Task: estimate the MS0 result for LuCuO2 [P63/mmc] (-0.5% biaxial strain in the (10-10) plane).
Answer: elastic strain energy 0.936 meV atom⁻¹ and average in-plane stress (tensile positive) -1.426 GPa

Q: What does HSE06+D3 give for Ca₂AsPS₆ [R3, #146] (-1% isotropic strain within the (0001) plane)?
A: The atomic volume is 24.7 A^3/atom.

Q: What does rVV10 give for Bi₂SSeTe [P2₁/m, #11]?
A: The computed min. direct gap is 0.390 eV.

Task: estimate the N12 result for LaPtIrGe₂ [I4̄m2, #119].
Answer: atomic volume 18.2 A^3/atom